| Crystal | Symmetry | Functional | Result |
|---|---|---|---|
| Ba4Mn3ScO12 | R-3m | r²SCAN+U | ⟨ω_ph⟩ 314 cm-1; Debye temperature from the first moment of the phonon density of states 603 K; largest gap in the phonon spectrum 49 cm-1; zero-point energy 58.4 meV per atom; heat capacity per unit mass at constant volume and 298 K 0.422 J g⁻¹ K⁻¹ |
| Fe9O10 | P-1 | r²SCAN+U | first moment of the normalized iron partial phonon density of states 206 cm-1; first moment of the normalized oxygen partial phonon density of states 388 cm-1 |